Computed values

disodium selenate (space group Fddd, no. 70), negative charge carriers (e⁻) by r2SCAN + SOC => S at carrier concentration 1e+18 cm⁻³ and T = 300 K -412 μV K⁻¹, S at carrier concentration 1e+19 cm⁻³ and T = 300 K -221 μV K⁻¹, S at carrier concentration 1e+20 cm⁻³ and T = 300 K -73 μV K⁻¹
CsLuW2O8 (space group P2/c) by r²SCAN => √⟨u_a²⟩ of Cs at 298 K 0.149 Å, Cs rms displacement from equilibrium along b, ⟨u_b²⟩^(1/2), at 298 K 0.139 Å, r.m.s. amplitude of thermal vibration of Cs along the c-axis at T = 298 K 0.120 Å, √⟨u_a²⟩ of Lu at 298 K 0.089 Å, Lu rms displacement from equilibrium along b, ⟨u_b²⟩^(1/2), at 298 K 0.067 Å, r.m.s. amplitude of thermal vibration of Lu along the c-axis at T = 298 K 0.069 Å
Ag$_{3}$NiF$_{7}$ (space group C2/m, no. 12) by r2SCAN+U => distance between the nearest nickel and fluorine atoms 1.97 Å, distance between the nearest silver and fluorine atoms 2.06 Å
rubidium tetrafluoroaluminate (space group Pmmn, no. 59), at 300 K by r²SCAN => median velocity of phonons carrying heat along the worst-conducting direction 1.7 km s⁻¹, median relaxation time of heat-carrying phonons along the lowest-κ direction 1.5 ps
Ba$_{3}$Al$_{2}$N$_{4}$ (space group C2/c, no. 15) by r²SCAN => specific heat c$_{v}$ at 298 K 0.344 J g⁻¹ K⁻¹
In$_{7}$GaO$_{12}$ (space group C2/c, no. 15), at 600 K by r²SCAN => lattice thermal conductivity (k$_{L}$) 4.6 W/m-K, isotopically pure lattice thermal conductivity 4.6 W/m-K, phonon thermal conductivity κ$_{ph}$ in grains of size 100 nm 3.4 W/m-K, phonon thermal diffusivity 1.5 mm²/s, constant-volume volumetric heat capacity ρc_v 3.07 MJ/(m³ K), heat-capacity-weighted mean anharmonic linewidth relative to frequency (%) 4.4
ScSn$_{2}$ (space group I4$_{1}$/amd, no. 141) by r²SCAN => pressure shift rate of the highest-frequency vibrational mode 5.8 cm-1/GPa, mode gamma of the highest-energy phonon 1.74, minimum of −∂ln ω$_{i}$/∂ln V over modes with ω$_{i}$ ≥ 50 cm-1 1.3, bulk modulus (K) 67 GPa
RbAlSiO$_{4}$ (space group Pna2$_{1}$, no. 33), negative charge carriers (e⁻) by r2SCAN + SOC => S at carrier concentration 1e+18 cm⁻³ and T = 300 K -395 μV K⁻¹, S at carrier concentration 1e+19 cm⁻³ and T = 300 K -205 μV K⁻¹, S at carrier concentration 1e+20 cm⁻³ and T = 300 K -64 μV K⁻¹
InIrF$_{6}$ (space group C2/m, no. 12) by r2SCAN+rVV10 => In-projected ⟨ω$_{ph}$⟩ 174 cm^-1, Ir-projected ⟨ω$_{ph}$⟩ 183 cm^-1, F-projected ⟨ω$_{ph}$⟩ 329 cm^-1
PbSn$_{3}$Te$_{4}$ (space group Cmmm, no. 65), p-type conduction by r2SCAN + SOC (remark: The undoped crystal's own electrons and holes change the coefficient by 10 μV/K or more up to 10¹⁸ per cm³ at 300 K, up to 10¹⁹ at 600 K and up to 10²⁰ at 900 K, and the second set's often at heavier doping and lower temperature too. Those values hang on the gap, and on giving electrons and holes the same relaxation time. r2SCAN usually makes a gap too narrow. HSE06 gives these bands a gap of 0.05 eV) => highest power factor normalised by the relaxation time at room temperature 53 ×10¹⁰ W/(m K² s), highest power factor normalised by the relaxation time at 600 K 110 ×10¹⁰ W/(m K² s), highest power factor normalised by the relaxation time at 900 K 150 ×10¹⁰ W/(m K² s)
La$_{2}$IrIn$_{8}$ (space group P4/mmm, no. 123) by PBEsol + SOC => a-axis plasma energy 4.8 eV, plasma frequency ω$_{p}$ along c 2.9 eV
NaZn$_{4}$As$_{3}$ (space group R-3m, no. 166), p-type conduction by HSE06 + SOC => highest power factor normalised by the relaxation time at room temperature 3.9 ×10¹⁰ W/(m K² s), highest power factor normalised by the relaxation time at 600 K 13 ×10¹⁰ W/(m K² s), highest power factor normalised by the relaxation time at 900 K 26 ×10¹⁰ W/(m K² s)
NZP-type CdZr$_{4}$(PO$_{4}$)$_{6}$, p-type conduction by r2SCAN + SOC => highest power factor normalised by the relaxation time at room temperature 4.9 ×10¹⁰ W/(m K² s), highest power factor normalised by the relaxation time at 600 K 5.1 ×10¹⁰ W/(m K² s), highest power factor normalised by the relaxation time at 900 K 5.0 ×10¹⁰ W/(m K² s)
Sb2O2Se (space group I4/mmm) by r²SCAN (remark: has imaginary modes; without LO-TO splitting) => ω$_{max}$(Γ) 420 cm^-1
Rb$_{3}$Sc(OH)$_{6}$ (space group R-3c, no. 167), p-type conduction by HSE06 + SOC (remark: The holes are so heavy that they may hop rather than move in bands, which the calculation assumes) => S at carrier concentration 1e+18 cm⁻³ and T = 300 K 783 μV K⁻¹, S at carrier concentration 1e+19 cm⁻³ and T = 300 K 585 μV K⁻¹, S at carrier concentration 1e+20 cm⁻³ and T = 300 K 387 μV K⁻¹, S at carrier concentration 1e+21 cm⁻³ and T = 300 K 193 μV K⁻¹
Sc5ZrZn4 (space group P4/mmm) by r²SCAN => resistivity ρ at 300 K 58 μΩ cm
Na4UO2(CO3)3 (space group Cc) by r²SCAN (remark: signs depend on the cell's orientation) => piezoelectric modulus d$_{31}$ -2.4 pC/N, piezoelectric modulus d$_{32}$ 1.6 pC/N, piezoelectric modulus d$_{33}$ -0.5 pC/N, piezoelectric modulus d$_{35}$ -1.6 pC/N
TlSmW$_{2}$O$_{8}$ (space group C2/c, no. 15) by r²SCAN => vibrational Helmholtz energy A$_{vib}$ at 50 K 65 meV/atom, vibrational Helmholtz energy A$_{vib}$ at 100 K 62 meV/atom, vibrational Helmholtz energy A$_{vib}$ at 200 K 50 meV/atom, vibrational Helmholtz energy A$_{vib}$ at 298 K 29 meV/atom, vibrational Helmholtz energy A$_{vib}$ at 600 K -69 meV/atom, vibrational Helmholtz energy A$_{vib}$ at 1000 K -255 meV/atom
Zn3BeSe4 (space group P-43m), at 600 K by r²SCAN => cubic-to-harmonic force ratio in percent at classical thermal displacements 27, four-phonon scattering as a percentage of all scattering of heat-carrying phonons 24, coherence contribution to lattice thermal conductivity in percent 3
Se2S (space group C2) by r2SCAN and r2SCAN+rVV10 (remark: signs depend on the cell's orientation) => clamped-ion electro-optic coefficient r$_{61}$ 10.9 pm/V, clamped-ion electro-optic coefficient r$_{12}$ 9.43 pm/V, clamped-ion electro-optic coefficient r$_{22}$ -4.65 pm/V, clamped-ion electro-optic coefficient r$_{43}$ 1.60 pm/V, clamped-ion electro-optic coefficient r$_{63}$ 0.83 pm/V, clamped-ion electro-optic coefficient r$_{32}$ 0.89 pm/V
Cu$_{3}$TaTeS$_{3}$ (space group R3m, no. 160), at 300 K by r²SCAN => median mean free path of heat-carrying phonons 63 nm, median heat-carrier speed 2.0 km s⁻¹, median relaxation time of heat-carrying phonons 34 ps
In$_{2}$TeS$_{4}$ (space group I4/m, no. 87), p-type conduction by r2SCAN + SOC => S at carrier concentration 1e+18 cm⁻³ and T = 300 K 734 μV K⁻¹, S at carrier concentration 1e+19 cm⁻³ and T = 300 K 536 μV K⁻¹, S at carrier concentration 1e+20 cm⁻³ and T = 300 K 340 μV K⁻¹, S at carrier concentration 1e+21 cm⁻³ and T = 300 K 154 μV K⁻¹
Ca$_{3}$Si$_{9}$B$_{36}$C (space group R3m, no. 160) by r²SCAN => highest phonon frequency ω$_{max}$ 1060 cm^-1, mean phonon frequency 611 cm^-1, Debye temperature from the mean phonon frequency 1173 K, width of the widest forbidden frequency range between phonon bands 29 cm^-1, zero-point energy (ZPE) 113.7 meV/atom, specific heat c$_{v}$ at 298 K 0.826 J g⁻¹ K⁻¹
KScH$_{2}$As$_{2}$O$_{8}$ (space group C2/c, no. 15), negative charge carriers (e⁻) by HSE06 + SOC => highest power factor normalised by the relaxation time at room temperature 3.0 ×10¹⁰ W/(m K² s), highest power factor normalised by the relaxation time at 600 K 8.1 ×10¹⁰ W/(m K² s), highest power factor normalised by the relaxation time at 900 K 14 ×10¹⁰ W/(m K² s)